Calculated properties

Q: What does ωB97X-D3(BJ) give for gaseous RuBr(CO)3⁻ (singlet, anion of: bromotricarbonylruthenium)?
A: The d(Ru–Br) is 2.530 angstrom, the minimum Ru–C distance between central atom and ligand is 1.825 angstrom, the maximum centre-to-ligand Ru–C distance is 1.899 angstrom, the minimum bond angle θ(Br–Ru–C) is 94 °, the largest bromine–ruthenium–carbon bond angle is 170 ° and the smallest ∠(C–Ru–C) is 89 °.

Task: estimate the ωB97X-D3(BJ) result for gaseous RuBr4⁺ (doublet, cation of: ruthenium tetrabromide).
Answer: central atom–ligand distance d(Ru–Br) 2.250 angstrom, smallest ∠(Br–Ru–Br) 108 ° and widest Br–Ru–Br angle 110 °

Task: estimate the ωB97X-D3(BJ) result for gaseous RuBr(CO)2 (name: bromodicarbonylruthenium).
Answer: d(Ru–Br) 2.403 angstrom, minimum Ru–C distance between central atom and ligand 1.824 angstrom, maximum centre-to-ligand Ru–C distance 1.877 angstrom, minimum bond angle θ(Br–Ru–C) 111 °, largest bromine–ruthenium–carbon bond angle 162 ° and C–Ru–C interatomic angle 87 °